bare Cu(111) surface, inhibitor layer of octylphosphonic acid (bound by OctPO3H2 → PC8H18O3* + ½ H2), cell footprint 1.48 nm² | r2SCAN+rVV10 (remark: this method missed its lab check on layers' densities and losses) | reaction energy per additional molecule on increasing the coverage from 4 to 4.7 nm⁻² -1.75 eV | reaction energy per additional molecule on increasing the coverage from 4.7 to 5.4 nm⁻² -1.61 eV | reaction energy per additional molecule on increasing the coverage from 5.4 to 6.1 nm⁻² 0.81 eV
unmodified Cu2O (111) surface, ordered monolayer of the carboxylic acid C11H5F17O2 (R-COOH → RCOO* + H*, R = 1H,1H,2H,2H-perfluorodecyl, H* on a surface anion) | optB88-vdW on rev-vdW-DF2 geometries (remark: not checked against measurements; a non-stoichiometric surface may be more stable; a small difference, which magnifies errors; at one density or more, protons moved, so the layer isn't quite the equation's product; at one density or more, includes a rearrangement of the surface; at one density or more, the reference surface relaxed to a lower form) | differential reaction energy per molecule from 1.61 to 2.15 molecules/nm² (negative = favorable) -2.7 eV
bare W(110) surface, inhibitor layer of acetic acid (bound by AcOH → C2H3O2* + ½ H2), cell footprint 1.48 nm² | optB88-vdW//r2SCAN+rVV10 (remark: r2SCAN+rVV10 missed its lab check on layers' densities and losses) | reaction energy per additional molecule on increasing the coverage from 4.7 to 6.1 nm⁻² -2.48 eV | reaction energy per additional molecule on increasing the coverage from 6.1 to 6.7 nm⁻² -2.25 eV | reaction energy per additional molecule on increasing the coverage from 6.7 to 7.4 nm⁻² -0.66 eV | reaction energy per additional molecule on increasing the coverage from 7.4 to 8.1 nm⁻² 1.25 eV
bare Mo(110), inhibitor layer of pyridine (bound by pyridine → C5H4N* + ½ H2), 1.54 nm² cell | r2SCAN+rVV10 (remark: this method missed its lab check on layers' densities and losses) | reaction energy per additional molecule on increasing the coverage from 0 to 0.7 nm⁻² -2.46 eV | reaction energy per additional molecule on increasing the coverage from 0.7 to 1.3 nm⁻² -2.07 eV | reaction energy per additional molecule on increasing the coverage from 1.3 to 2 nm⁻² -1.74 eV | reaction energy per additional molecule on increasing the coverage from 2 to 2.6 nm⁻² -2.04 eV | reaction energy per additional molecule on increasing the coverage from 2.6 to 3.3 nm⁻² -2.33 eV | reaction energy per additional molecule on increasing the coverage from 3.3 to 3.9 nm⁻² -1.79 eV
bare (101)-oriented anatase TiO2 substrate, ordered monolayer of the thiol C18H38S (R-SH → RS* + H*, R = octadecyl, H* on a surface anion) | BEEF-vdW on rev-vdW-DF2 geometries (remark: not checked against measurements; a small difference, which magnifies errors; at one density or more, protons moved, so the layer isn't quite the equation's product) | differential reaction energy per molecule from 2.58 to 3.45 molecules/nm² (negative = favorable) -1.5 eV
bare Ru(0001) surface, inhibitor layer of trimethylamine (bound by NMe3 → C3H8N* + ½ H2), cell footprint 1.57 nm² | optB88-vdW//r2SCAN+rVV10 (remark: r2SCAN+rVV10 missed its lab check on layers' densities and losses; its electronic state is in doubt) | reaction energy per additional molecule on increasing the coverage from 3.2 to 3.8 nm⁻² 0.47 eV
bare α-Al2O3(0001), ordered monolayer of the phosphonic acid C4H11O3P (R-PO(OH)2 → RPO3H* + H*, R = butyl, H* on a surface anion) | optB88-vdW on rev-vdW-DF2 geometries (remark: not checked against measurements; a small difference, which magnifies errors; at one density or more, protons moved, so the layer isn't quite the equation's product; at one density or more, includes a rearrangement of the surface) | differential reaction energy per molecule from 2.56 to 3.41 molecules/nm² (negative = favorable) -2.0 eV | differential reaction energy per molecule from 3.41 to 5.11 molecules/nm² (negative = favorable) -3.7 eV
pristine (001) facet of monoclinic-phase WO3, ordered monolayer of the phosphonic acid C12H24F3O3P (R-PO(OH)2 → RPO3H* + H*, R = 12,12,12-trifluorododecyl, H* on a surface anion) | r2SCAN+rVV10 on rev-vdW-DF2 geometries (remark: not checked against measurements; a small difference, which magnifies errors; at one density or more, protons moved, so the layer isn't quite the equation's product) | differential reaction energy per molecule from 1.84 to 3.69 molecules/nm² (negative = favorable) -3.1 eV
amorphous SiO2 with 4.1 OH/nm², inhibitor layer of phenol (bound by phenol + OH* → C6H5O* + H2O), cell footprint 1.45 nm² | ωB97M-V//r2SCAN+rVV10 (remark: r2SCAN+rVV10 missed its lab check on layers' densities and losses; one patch of a glass that a learned potential made; the slab has a lower form; this layer may not form) | reaction energy per additional molecule on increasing the coverage from 0 to 0.7 nm⁻² -0.36 eV | reaction energy per additional molecule on increasing the coverage from 0.7 to 1.4 nm⁻² -0.20 eV | reaction energy per additional molecule on increasing the coverage from 1.4 to 2.1 nm⁻² -0.08 eV | reaction energy per additional molecule on increasing the coverage from 2.1 to 2.8 nm⁻² -0.38 eV | reaction energy per additional molecule on increasing the coverage from 2.8 to 3.4 nm⁻² -0.26 eV | reaction energy per additional molecule on increasing the coverage from 3.4 to 4.1 nm⁻² 0.04 eV
TiN (100), bare, inhibitor layer of bis(dimethylamino)dimethylsilane (bound by SiMe2(NMe2)2 → SiC4H12N* + C2H6N*), cell footprint 1.78 nm² | rev-vdW-DF2//r2SCAN+rVV10 (remark: r2SCAN+rVV10 missed its lab check on layers' densities and losses) | reaction energy per additional molecule on increasing the coverage from 0 to 0.6 nm⁻² -1.19 eV | reaction energy per additional molecule on increasing the coverage from 0.6 to 1.1 nm⁻² -1.27 eV | reaction energy per additional molecule on increasing the coverage from 1.1 to 1.7 nm⁻² 1.30 eV
pristine (-111) facet of monoclinic-phase HfO2, ordered monolayer of the carboxylic acid C9H18O2 (R-COOH → RCOO* + H*, R = octyl, H* on a surface anion) | rev-vdW-DF2 (remark: not checked against measurements; a small difference, which magnifies errors) | differential reaction energy per molecule from 2.29 to 4.58 molecules/nm² (negative = favorable) -2.1 eV